First-principles data

Formula & Case & Functional & Remark & Mean ICOHP of the intact back bonds to As before the modification (surface Ga bonded to 1 Cl of the added atoms) [eV] & Mean ICOHP of the intact back bonds to As after the modification (surface Ga bonded to 1 Cl of the added atoms) [eV] \\
\hline
initially bare GaAs(110), after adsorbing 3.0 Cl per nm² & 1.35 nm² cell & r²SCAN+rVV10 & a rebuilt layer, which a real surface needn't reach; from a provisional projection & -5.17 & -5.15 \\